Task: estimate the RPBE on r2SCAN geometries result for Nb on Ru's site in RuSi (Pm-3m) (rich limits set by the pure elements or spontaneous vacancies, ignoring other compounds) (remark: not checked against measurements; may not be converged with the cell's size).
Answer: solution energy (Ru-rich, Nb from bulk Nb) 0.58 eV and solution energy (Si-rich, Nb from bulk Nb) 0.11 eV

Q: What does r2SCAN give for interstitial O near the interface of amorphous Al2O3 on amorphous SiO2 (2.0 Å into the amorphous Al2O3 from interface 1, bonded to 3 Al at charge +2, bonded to 4 Al at charge -2, Fermi level at the VBM of amorphous Al2O3, against O2 molecules) (remark: one site in one model; includes a wider rearrangement of the stack; the defect moves or rebonds away from this site; not converged with the cell's size; not checked against measurements)?
A: The formation energy (charge +1) is 0.39 eV and the formation energy (charge 0) is 0.76 eV.

Task: estimate the B3LYP-D4/C-PCM with no outer waters result for the aqueous [WO(C2HO4)(C2O4)2(H2O)]⁻ ion (pentagonal bipyramidal, singlet, ligand bound by 5 carboxyl O, protonated at carboxyl O; ligand, in any protonation state: oxalate).
Answer: shortest bond length from W to the ligand's carboxyl O 2.036 Å, longest bond length from W to the ligand's carboxyl O 2.118 Å, bond length from W to oxo 1.701 Å and bond length from W to water 2.157 Å

Task: estimate the r2SCAN result for Si (Fd-3m) with Ti on 1.56% of the Si sites (7.7×10²⁰ cm⁻³) (periodic array of neutral dopants, at the undoped r2SCAN lattice, no spin-orbit coupling) (remark: not checked against measurements).
Answer: shift of the valence band edge on doping (aligned at the host's cores) -0.102 eV, spectral weight kept by the valence band edge 90 %, share of the valence band edge on Ti 13 %, shift of the conduction band edge on doping (aligned at the host's cores) -0.120 eV, spectral weight kept by the conduction band edge 60 % and share of the conduction band edge on Ti 49 %

Task: estimate the r2SCAN ΔSCF on r2SCAN+rVV10 geometries result for an N atom (bonded to C and W, and to Ru of the surface) of intact adsorbed W(NtBu)2(NMe2)2 on bare (0001)-oriented ruthenium surface (coverage 0.63 per nm²) (remark: its lab check passed, but had no case like this; partly dissociated, with a bond stretched by over 18%; at best metastable, as a reacted form is lower).
Answer: core-level N 1s binding energy (from the Fermi level, calibrated to one measured line) 397.05 eV

Task: estimate the TASK on r2SCAN+rVV10 geometries result for a shorted capacitor of polar (Pca21) HfO2 (001) between Ti-ended TiN(111) electrodes (8 cation planes thick, rock-salt TiN strained to fit the film, abrupt single-domain model, polarization counted from cubic fluorite, with 1/2 O removed for each outermost cation at its top interface, polarized toward the top interface) (remark: not checked against measurements; electrons in the film probably pin an interface's barrier).
Answer: shift of the top interface's electron barrier from the stoichiometric interface's -1.24 eV

Q: What does r2SCAN+rVV10//rev-vdW-DF2 give for cleavage of bromine from surface-bound SiBrI, with SiI and Br both staying adsorbed, on Mo5Si3(110) terminated by silicon (remark: the same calculation in rev-vdW-DF2 missed its lab check)?
A: The activation barrier from the adsorbed reactant is 0.66 eV.

Task: estimate the PBEsol on HSE06 geometries result for a pair made of a Ti atom occupying an Al lattice site and a S atom occupying a N lattice site in AlN (charge 0, spin 1, about C3v symmetry, nucleus: Ti with 4 N at 2.04 to 2.42 Å and 1 S at 2.35 Å, part of the defect and with the most spin) (remark: not checked against measurements).
Answer: quadrupole coupling eQVzz/h of ⁴⁷Ti 3.23 MHz

Task: estimate the r2SCAN result for an O atom (bonded to 3 In and 1 Zn; 2.83 Å from the defect) at an O vacancy holding one H (charge -1; as H on metal; the missing O was bonded to 4 In; nearest metals In at 2.0 Å, In at 2.5 Å, In at 2.5 Å, Ga at 2.7 Å and In at 3.2 Å) in amorphous indium gallium zinc oxide with an atomic ratio of In:Ga:Zn = 10:1:1 (remark: not checked against measurements; a learned potential made the glass; it may ionize in a larger cell; metals trap two of the electrons, and in HSE06 such forms are almost never as stable as charge +1; includes a lasting rearrangement of the glass; without the cell's charged background, about 0.2 eV higher per unit of positive charge; with the core hole its sign may differ).
Answer: initial-state O 1s binding-energy shift (relative to its element's mean in the defect-free film) 0.08 eV and initial-state O 1s binding-energy shift (relative to the same atom without the defect) -0.48 eV

Q: What does PBEsol ΔSCF on HSE06 geometries give for an O atom (bonded to 2 Si at 1.59 to 1.66 Å with an angle of 150°; 2.5 Å from the defect's centre; 1.0 Å into the amorphous SiO2 from the Si0.75Ge0.25/SiO2 interface at the channel's upper face) at an O vacancy with added F (charge -1; 0.6 Å into the amorphous SiO2 from the Si0.75Ge0.25/SiO2 interface at the channel's upper face) in a stack of HfO2/SiO2 on strained Si0.75Ge0.25(001) with the in-plane lattice constant of Si (remark: atoms' shifts narrowly missed their lab check; one small model of the interface; the alloy is an ordered stand-in)?
A: The core-level O 1s binding-energy shift (relative to the same atom without the defect) is -0.41 eV, the initial-state part of the O 1s shift (relative to the same atom without the defect) is -0.26 eV and the final-state (screening) part of the O 1s shift (relative to the same atom without the defect) is -0.15 eV.

Task: estimate the HSE06 result for a Si atom occupying a Zr lattice site in t-ZrO2 (remark: a charge may not be stable; the carriers may be the host's own; the host's gap may be too narrow).
Answer: transition level above valence band (0/-2) 5.52 eV and transition level below conduction band (0/-2) 0.19 eV

Q: What does r2SCAN give for a pair made of a N atom occupying an O lattice site and a Ga atom occupying a Si lattice site in quartz (SiO2) (P3_221, #154) (in its lowest form at each charge) (remark: not checked against measurements)?
A: The relaxation volume (charge 0) is 13.5 Å³.

Task: estimate the LDA result for ZB AlN containing 16.7% beryllium and 16.7% tin (cation basis) (stress-free, one quasi-random Al32Be8Sn8N48 cell) (remark: not checked against measurements).
Answer: lattice constant a 4.371 Å

Task: estimate the G0W0@ωB97X-D3(BJ)//ωB97X-D3(BJ) result for gaseous GaF2 (name: gallium difluoride) (remark: not checked against measurements).
Answer: binding energy of occupied level 7 (counted from the highest, with levels of like energy grouped) 17.3 eV, binding energy of occupied level 8 (counted from the highest, with levels of like energy grouped) 28.2 eV, binding energy of occupied level 9 (counted from the highest, with levels of like energy grouped) 28.5 eV and binding energy of occupied level 10 (counted from the highest, with levels of like energy grouped) 35.8 eV

Task: estimate the LAK on r2SCAN geometries result for an O atom (bonded to 1 In, 1 Ga and 1 Zn; 3.37 Å from the defect) at two interstitial H from a split H2 (charge 0; as one H on metal and a hydroxyl; the metals nearest to either H are Zn at 1.7 Å, Zn at 1.7 Å, Zn at 2.3 Å, Ga at 2.4 Å and Ga at 2.6 Å) in low-density a-InGaZnO4 (ρ = 5.53 g/cm³) (remark: such values missed their lab check; a learned potential made the glass).
Answer: quadrupole coupling C_Q of ¹⁷O 4.34 MHz

Q: What does r2SCAN+rVV10 give for P21/c-phase Hf0.5Zr0.5O2 with 3.12% of the cation sites taken by Al and 1.56% of the anion sites taken by H (stress-free, one quasi-random Zr16Hf15AlO63H cell) (remark: not checked against measurements)?
A: The shortest edge of the pseudocubic cell is 5.110 Å, the middle edge of the pseudocubic cell is 5.188 Å and the longest edge of the pseudocubic cell is 5.290 Å.

Task: estimate the r2SCAN + T-matrix result for S on O's site in α-Ga2O3 (R-3c) (neutral) (remark: not checked against measurements).
Answer: lowest resonant phonon-scattering frequency (sharp or broad, from the scattering phase shifts) 3.2 THz

Q: What does LAK on r2SCAN geometries give for an In atom (neighbours O at 2.07, 2.09, 2.14, 2.15 and 2.24 Å; nearest metal Zn at 2.92 Å; 2.34 Å from the defect) at an O vacancy (charge +2; the missing O was bonded to 2 In and 1 Zn; nearest metals Zn at 2.3 Å, In at 2.3 Å, In at 2.5 Å, Zn at 3.0 Å and Zn at 3.1 Å) in a-InZnO (In:Zn = 5:1) (remark: such values missed their lab check, which had only other elements; a learned potential made the glass)?
A: The quadrupole coupling C_Q of ¹¹⁵In is 215 MHz and the field-gradient asymmetry η is 0.88.

Task: estimate the r2SCAN on HSE06 geometries result for Si on In's site next to interstitial H in zinc-blende InP (F-43m) (charge +1, spin 1/2, about C3v symmetry, nucleus: P with 4 In at 2.55 to 2.56 Å, 8.67 Å from the atom with the most spin, mean of 3 alike) (remark: this charge is never the stable one; the isotropic part lacks core polarization).
Answer: isotropic ³¹P hyperfine coupling a 32.5 MHz and axial ³¹P hyperfine coupling b (A∥ = a + 2b) 4.96 MHz

Q: What does rev-vdW-DF2//r2SCAN+rVV10 give for AsH3 adsorbed on an amorphous HfO2 surface carrying 6.7 F per nm² (coverage 0.84 per nm², intact) (remark: not checked against measurements; one small patch, and a learned potential made the glass; the surface is metastable, as it has a lower form; a bond of the surface opens)?
A: The adsorption energy (negative if bound) is -0.58 eV.

Q: What does rev-vdW-DF2 give for the reaction Co(acac)2(g) + 2 SiH3N(CH3)2(g) → CoSi2(s) + 2 HN(CH3)2(g) + 2 CH3CCH(g) + 2 HCHO(g) + 2 CO(g) + 3 H2(g) (acac: acetylacetonate) (remark: this method missed its lab check, putting depositions too far uphill)?
A: The electronic reaction energy is 7.21 eV, the reaction free energy with each gas at 1 bar (200 °C) is 0.93 eV, the reaction free energy with each gas at 1 bar (300 °C) is -0.23 eV and the reaction free energy with each gas at 1 bar (400 °C) is -1.39 eV.

Q: What does r2SCAN give for an O atom (bonded to 1 In, 1 Ga and 1 Zn; 2.93 Å from the defect) at interstitial H (charge +1; as a hydroxyl; nearest metals In at 2.7 Å, Zn at 2.9 Å, In at 3.0 Å, Zn at 3.0 Å and In at 3.0 Å) in amorphous indium gallium zinc oxide with an atomic ratio of In:Ga:Zn = 2:2:1 (remark: not checked against measurements; a learned potential made the glass; includes a lasting rearrangement of the glass; without the cell's charged background, about 0.2 eV higher per unit of positive charge; with the core hole its sign may differ)?
A: The initial-state O 1s binding-energy shift (relative to its element's mean in the defect-free film) is -0.05 eV and the initial-state O 1s binding-energy shift (relative to the same atom without the defect) is -0.21 eV.

Q: What does r2SCAN+rVV10//rev-vdW-DF2 give for CH3OH* → CH3* + OH* on the Al/Cu-terminated θ-CuAl2(101) surface (remark: not checked against measurements)?
A: The reaction energy (each species adsorbed separately) is -1.65 eV.

Q: What does HSE06 give for O on N's site with added H near the interface of pseudomorphic Al0.25Ga0.75N on GaN(0001) (3.4 Å into the Al0.25Ga0.75N from interface 1, the Ga face, (0001), of GaN against Al0.25Ga0.75N) (remark: one site in one model; its depth differs with its charge; not checked against measurements)?
A: The passivation reaction energy (negative if exothermic) exchanging atoms with H2 molecules (Fermi level at mid-gap of GaN) is 1.11 eV.

Task: estimate the PBE0-D3(BJ)//ωB97X-D3(BJ) result for the gas-phase dissociative ionization e⁻ + P(NH2)(NHtBu)2 → P(NHtBu)2 + NH2⁺ + 2 e⁻ (remark: not checked against measurements).
Answer: thermochemical threshold energy at 0 K 14.39 eV

Task: estimate the HSE06 result for a V_O–S pair near the monoclinic HfO2(001)/amorphous SiO2 heterointerface (0.7 Å into the monoclinic HfO2 from interface 1) (remark: one site in one model).
Answer: net spin moment (charge state +2) 0.00 μB, length of the S atom's shortest bond, to O (charge state +2) 1.649 Å and intrinsic atomic orbital (IAO) charge of the S atom (charge state +2) 0.16 e

Task: estimate the optB88-vdW//rev-vdW-DF2 result for the dissociation of adsorbed CH3OH into adsorbed CH2OH and H on Br-precovered Mo(321) (6.3 Br atoms per nm²) (1.11 nm² cell) (remark: the same calculation in rev-vdW-DF2 missed its lab check on clean surfaces' barriers; the layer rearranges into a higher form than its reference, and a lower one may exist).
Answer: activation barrier from the adsorbed reactant 1.14 eV, reverse activation barrier from the separately adsorbed products 0.96 eV and energy of the transition state less that on the clean surface, both relative to the gas 0.63 eV

Task: estimate the r2SCAN-D4//ωB97X-D3(BJ) result for gaseous Cr(C6H6)⁻ (sextet, in loosely held pieces, anion of: (benzene)chromium) (remark: the quartet is spin-contaminated, so the true gap may differ much).
Answer: electronic energy of the quartet relative to the sextet 0.48 eV

Task: estimate the HSE06 result for a pair made of a single vacancy and Al at a substitutional site in cubic diamond (C) (charge 0, spin 1/2, about Cs symmetry, nucleus: C with 4 C at 1.54 to 1.56 Å, 2.46 Å from the atom with the most spin).
Answer: principal ¹³C hyperfine value (smallest in size) 9.71 MHz, principal ¹³C hyperfine value (middle in size) 9.97 MHz, principal ¹³C hyperfine value (largest in size) 18.6 MHz and core-polarization part of the isotropic ¹³C hyperfine coupling -2.91 MHz

Q: What does HSE06-D3(BJ)//r2SCAN+rVV10 give for the reaction Sn(C2H5)3* + F* + Zn(C2H5)2(g) → Sn(C2H5)4* + ZnF(C2H5)(g) at a top Sn atom (originally bonded to 6 F) on (001) SnF4 (1.65 nm² cell) (remark: not checked against measurements; a ligand is more a radical than an anion; a state is an ion pair, not a neutral adsorbed molecule; a state may be metastable; its electronic state is in doubt)?
A: The reaction energy of the ligand's uptake is 2.02 eV.

Task: estimate the harmonic transition-state theory on r2SCAN+rVV10//rev-vdW-DF2 result for the reaction Al(CH3CH(CH2)CH3)(acac)* → Al(acac)* + CH3CH(CH2)CH3* on Al/Cu-terminated η2-CuAl(001) (axes b < c < a) (acac: acetylacetonate) (remark: the same calculation in rev-vdW-DF2 missed its lab check on barriers; the barrier may be too low, as DFT didn't follow the whole path; a much lower path may exist).
Answer: log10 of the forward rate constant in s⁻¹ (200 °C) -5.7, log10 of the forward rate constant in s⁻¹ (300 °C) -2.2, log10 of the forward rate constant in s⁻¹ (400 °C) 0.2 and log10 of the backward rate constant in s⁻¹ (300 °C, per site at unit coverages) 3.6

Q: What does TASK on r2SCAN+rVV10 geometries give for an MFM capacitor at V = 0 (film: Pca21 Hf0.5Zr0.5O2 (001), both electrodes: IrO2 (100) with O termination) (8 cation planes thick, ordered alloy, rutile IrO2 strained to fit the film, abrupt single-domain model, polarization counted from cubic fluorite, with 1/2 O removed for each outermost cation at its top interface, polarized toward the top interface) (remark: the same calculation in HSE06 missed its lab check; an electrode reconstructed; the film became distorted at an interface)?
A: The electron barrier (interface that the polarization points away from) is 4.24 eV, the electron barrier (interface that the polarization points toward) is 2.21 eV, the hole barrier (interface that the polarization points away from) is 1.09 eV and the hole barrier (interface that the polarization points toward) is 3.12 eV.